When TaIr3(110) on Tl2PtCl6(110) is calculated with r2SCAN+rVV10 with HSE06 band edges (remark: this method failed a lab check: a barrier's change between two metals on one substrate), the n-type Schottky barrier is 0.27 eV and the p-type Schottky barrier is 2.30 eV.
We ran r2SCAN+rVV10 on Cr(110) deposited on MgF2(100) (remark: this method failed a lab check: a work of adhesion's change between two substrates) and found that its ideal work of separation is 0.70 J m-2, its W_adh (upper limit 2 × metal surface energy) is 0.70 J m-2 and its θ_c is 141 deg.
When a film of Mg3BN3(10-10) on MgAl2Se4(0001) is calculated with r2SCAN+rVV10, the ideal work of separation is 0.30 J m-2, the minimum atom–atom distance between film and substrate is 2.88 angstrom and the interfacial dipole is 0.01 eV.
When ErBi on diamond(110) is calculated with r²SCAN, the interface energy is 4.40 J m-2.
We ran r2SCAN+rVV10 with HSE06 band edges on TbTe(100) on Ga2AsP(100) [zincblende (110)] (remark: this method failed a lab check: a barrier's change between two metals on one substrate; 4f levels left out) and found that its n-type Schottky barrier is 0.92 eV and its p-type Schottky barrier is 0.84 eV.
When a film of AuSn4(001) on Pd(100) is calculated with r2SCAN+rVV10, the ideal work of separation is 3.32 J m-2, the minimum atom–atom distance between film and substrate is 2.56 angstrom and the work function difference (AuSn4 minus Pd) is -0.80 eV.
We ran r2SCAN+rVV10 on Zr(0001) on Mo2C(111) (ζ-Fe2N structure) and found that its separation between the metal and substrate slabs is 1.42 angstrom.
When Pb(001) deposited on Pd2Si(10−11) is calculated with r2SCAN+rVV10, the ideal work of separation is 1.59 J m-2, the W_adh (upper limit 2 × metal surface energy) is 0.93 J m-2, the θ_c is 0 deg and the separation between the metal and substrate slabs is 1.71 angstrom.
We ran r2SCAN+rVV10 on Co(0001) deposited on SnO2-terminated BaSnO3(001) (remark: this method failed a lab check: a work of adhesion's change between two substrates) and found that its ideal work of separation is 1.88 J m-2, its W_adh (upper limit 2 × metal surface energy) is 1.88 J m-2 and its θ_c is 105 deg.
When 3C-SiC(110) contacted by VP4 is calculated with r2SCAN with HSE06 band edges (remark: this method failed its lab check), the n-type Schottky barrier is -0.04 eV and the p-type Schottky barrier is 2.26 eV.
We ran r2SCAN+rVV10 on a film of ZnGa2O4(100) on Rh(100) (remark: an idealized interface; this method failed its lab check) and found that its inverse interface capacitance (electronic and ionic response) is 0.0 m²/F and its static EOT adder with relaxed ions is 0.0 angstrom.
We ran r2SCAN with HSE06 band edges on ZnTe(001) contacted by V2AlC (remark: this method failed its lab check) and found that its n-type Schottky barrier is 1.17 eV and its p-type Schottky barrier is 0.79 eV.
When NdSe(100) on cubic ZnS(110) is calculated with r2SCAN+rVV10 with HSE06 band edges (remark: this method failed a lab check: a barrier's change between two metals on one substrate; 4f levels left out), the n-type Schottky barrier is 0.76 eV and the p-type Schottky barrier is 2.65 eV.
When a film of Sr3Ti2O7(001) on CuBSe2(101) is calculated with r2SCAN+rVV10, the ideal work of separation is 0.63 J m-2, the minimum atom–atom distance between film and substrate is 1.89 angstrom and the interfacial dipole is -1.49 eV.
We ran r2SCAN+rVV10 with HSE06 band edges on 1L-ZrNCl contacted by Ru(10-11) (remark: this method failed a lab check: a barrier's change between two contacts, against spectra) and found that its n-type Schottky barrier is 0.111 eV and its p-type Schottky barrier is 2.77 eV.
We ran r2SCAN with HSE06 band edges on Nb5Si3 on GaSb(001) (remark: this method failed its lab check) and found that its n-type Schottky barrier is 0.63 eV and its p-type Schottky barrier is -0.09 eV.
We ran r²SCAN on Si(001) contacted by Ta5Si3, with segregated Ti and found that its interface energy is 1.24 J m-2.
We ran r2SCAN+rVV10 on Ni(111) on Hf-ended SrHfO3(010) (orthorhombic perovskite structure) (remark: this method failed a lab check: a work of adhesion's change between two substrates) and found that its ideal work of separation is 1.57 J m-2, its W_adh (upper limit 2 × metal surface energy) is 1.57 J m-2 and its θ_c is 111 deg.
We ran r2SCAN with HSE06 band edges on β-Ga2O3(001) contacted by FeB4 (remark: this method failed its lab check) and found that its n-type Schottky barrier is 0.20 eV and its p-type Schottky barrier is 3.98 eV.
When IrF3(01-12) grown on GaP(110) is calculated with r2SCAN+rVV10 with HSE06 band edges, the valence band lineup (IrF3 measured from GaP) is -0.31 eV and the conduction band lineup (IrF3 measured from GaP) is 0.71 eV.
We ran HSE on F as an interstitial at the interface of Si0.5Ge0.5 on Si(111) (1.95×10¹⁴ per cm²) (remark: the alloy is an ordered stand-in) and found that its interstitial energy in the silicon interior with respect to the main interface site is 0.03 eV, its energy difference, interfacial interstitial minus principal interface site is 0.00 eV and its interstitial energy in the Si0.5Ge0.5 interior with respect to the main interface site is 0.01 eV.
When Bi2O2Se(112) grown on WSe2(0001) is calculated with r2SCAN+rVV10 with HSE06 band edges, the valence band lineup (Bi2O2Se measured from WSe2) is -0.17 eV.
We ran r2SCAN+rVV10 on a film of PtSi(011) on CaPtF6(01-12) and found that its minimum atom–atom distance between film and substrate is 1.58 angstrom and its interfacial dipole is -1.27 eV.
When a film of NbP(103) on PrSF(001) is calculated with r2SCAN+rVV10 (remark: this method failed a lab check: work of separation), the ideal work of separation is 0.65 J m-2.
When Zr(0001) on AlF3(11−20) (rhombohedral trifluoride structure) is calculated with r2SCAN+rVV10 (remark: the interface didn't stay intact; this method failed its lab check), the ideal work of separation is 1.14 J m-2, the W_adh (upper limit 2 × metal surface energy) is 1.14 J m-2 and the θ_c is 115 deg.
When ZnGeAs2(100) grown on GaAs(100), coincidence cell 2 is calculated with r2SCAN+rVV10 with HSE06 band edges (remark: not checked against measurements), the valence band lineup (ZnGeAs2 measured from GaAs) is 0.10 eV and the conduction band lineup (ZnGeAs2 measured from GaAs) is -0.19 eV.
We ran r2SCAN+rVV10 on a film of CdTe(110) on Na3Sb(0001) and found that its ideal work of separation is 0.57 J m-2, its minimum atom–atom distance between film and substrate is 2.67 angstrom and its interfacial dipole is 1.62 eV.
When Rh on SiGe(001) is calculated with r²SCAN, the interface energy is -2.77 J m-2.
We ran r2SCAN with HSE06 band edges on a crystalline Ru3Zr electrode on Al2O3, interfacial oxygen 7 nm⁻² (remark: a learned potential made the glass; doubtful) and found that its p-type Schottky barrier is 3.869 eV.
When Fm-3m NdS(100) on P21/c La2SiO5(010) is calculated with r2SCAN+rVV10 (remark: this method failed a lab check: work of separation), the ideal work of separation is 0.79 J m-2.
When ScSb(100) on Y2GeO5(10-1) is calculated with r2SCAN+rVV10 with HSE06 band edges (remark: this method failed a lab check: a barrier's change between two metals on one substrate), the n-type Schottky barrier is 1.43 eV and the p-type Schottky barrier is 4.43 eV.
When Sc3Nb on amorphous ZrO2 is calculated with r2SCAN with HSE06 band edges (remark: a learned potential made the glass; doubtful), the p-type Schottky barrier is 4.299 eV.